Simulation summary

WCl$_4$···GeH$_3$Cl product complex formed by gas-phase abstraction from WCl$_5$ by GeH$_3$, triplet state by ωB97X-D3(BJ) => W-Cl distance (bond that the reaction breaks) 2.62 Å, W-Cl Mayer bond order (bond that the reaction breaks) 0.36, Ge-Cl distance (bond that the reaction forms) 2.21 Å, Ge-Cl Mayer bond order (bond that the reaction forms) 0.82
the gas-phase ligand exchange WHCl5 + AlH3 → WH2Cl4 + AlH2Cl by ωB97X-D3(BJ) => W-Cl distance (reacting bond in the first reactant) 2.28 Å, W-Cl Mayer bond order (reacting bond in the first reactant) 1.12, Hirshfeld charge on the W in the first reactant 0.53 e, Al-H distance (reacting bond in the second reactant) 1.59 Å, Al-H Mayer bond order (reacting bond in the second reactant) 0.95, Hirshfeld charge on the Al in the second reactant 0.49 e
the reactant complex of the gas-phase ligand exchange WH2Cl3 + SiH4 → WH3Cl2 + SiH3Cl, doublet by ωB97X-D3(BJ) => W-Cl distance (bond that the reaction breaks) 2.30 Å, W-Cl Mayer bond order (bond that the reaction breaks) 1.03, Si-H distance (bond that the reaction breaks) 1.53 Å, Si-H Mayer bond order (bond that the reaction breaks) 0.63, W-H distance (bond that the reaction forms) 1.92 Å, W-H Mayer bond order (bond that the reaction forms) 0.29
gas-phase formation of WH$_3$Cl$_3$ and BH$_2$Cl from WH$_2$Cl$_4$ and BH$_3$ via ligand exchange by ωB97X-D3(BJ) => W-Cl distance (reacting bond in the first reactant) 2.29 Å, W-Cl Mayer bond order (reacting bond in the first reactant) 1.09, Hirshfeld charge on the W in the first reactant 0.48 e, B-H distance (reacting bond in the second reactant) 1.20 Å, B-H Mayer bond order (reacting bond in the second reactant) 0.98, Hirshfeld charge on the B in the second reactant 0.18 e